{"compound": "La4PTe3", "space_group": "#166", "method": "r2SCAN+rVV10", "unscreened plasma energy of free electrons [eV]": 3.30, "least unscreened plasma energy over polarisations [eV]": 2.61, "lowest plasmon [eV]": 10.49, "sunlight absorbed by an opaque piece [%]": 58, "daylight through a 10 nm film [%]": 72, "width of hyperbolic range [eV]": 0.00}
{"compound": "La2Ni2Zn", "space_group": "Immm", "method": "r²SCAN", "field gradient Vzz (La) [×10²¹ V/m²]": -8.20, "field gradient's asymmetry (La)": 0.68, "quadrupole coupling size (La) [MHz]": 40.9, "highest NQR line (La) [MHz]": 8.32, "field gradient Vzz (Ni) [×10²¹ V/m²]": 6.18, "field gradient's asymmetry (Ni)": 0.01}
{"compound": "In4SbTe3", "space_group": "#139", "method": "r2SCAN+rVV10", "interband ε2 (0.5 eV)": 17, "interband ε2 (0.75 eV)": 5.4, "interband ε2 (1 eV)": 4.8, "interband ε2 (1.25 eV)": 5.2, "interband ε2 (1.5 eV)": 7.7, "interband ε2 (2 eV)": 19}
{"compound": "SrIn2As2", "space_group": "P21/m", "method": "r2SCAN+rVV10", "formation energy [eV/atom]": -0.8}
{"compound": "Mn2Fe", "space_group": "I4/mmm", "method": "r²SCAN", "resistivity times mean free path along worst axis [×10⁻¹⁶ Ω m²]": 188}
{"compound": "CaMg2I6", "space_group": "#12", "method": "r2SCAN with spin–orbit coupling", "r2SCAN gap with the coupling [eV]": 3.73}
{"compound": "Ca4AsNTe", "space_group": "#63", "method": "r2SCAN+rVV10", "elastic constant (C44) [GPa]": 29.2, "elastic constant (C55) [GPa]": 53.0, "elastic constant (C66) [GPa]": 30.4}
{"compound": "C14H12Br2CoO6", "space_group": "#15", "method": "r2SCAN+rVV10", "mean electron effective mass [m_e]": 4.50}
{"compound": "MgPt7Bi2P2", "space_group": "I4/mmm", "method": "r²SCAN", "reflectance (450 nm) [%]": 62, "reflectance (550 nm) [%]": 62, "reflectance (633 nm) [%]": 63, "reflectance (650 nm) [%]": 62}
{"compound": "PtAgZn2", "space_group": "#225", "method": "r²SCAN", "mean Bader charge (Pt) [e]": -1.00, "mean Bader charge (Ag) [e]": -0.06, "mean Bader charge (Zn) [e]": 0.53}
{"compound": "Bi2SbTe3", "space_group": "#164", "method": "r2SCAN+rVV10", "formation energy [eV/atom]": -0.2}
{"compound": "CeCoGeH", "space_group": "P4/nmm", "method": "r²SCAN", "log moment slope with log volume": 2.03, "hydrostatic bulk modulus [GPa]": 66.4}
{"compound": "BaPrAgSe2S", "space_group": "#63", "method": "r2SCAN+rVV10", "electron mass (along a) [m_e]": 0.39, "electron mass (along b) [m_e]": 0.77, "electron mass (along c) [m_e]": 0.96}
{"compound": "Cs2MgZnP2", "space_group": "#72", "method": "r2SCAN+rVV10", "nearest neighbours (Zn–P) [Å]": 2.53, "nearest neighbours (Mg–P) [Å]": 2.61, "nearest neighbours (Cs–P) [Å]": 3.41}
{"compound": "ordered Ta0.5Nb0.5Mn2", "space_group": "#216", "method": "r²SCAN", "formation energy [eV/atom]": 0.0}
{"compound": "HfZrFeCu", "space_group": "F-43m", "method": "r²SCAN", "volume [Å³/atom]": 17}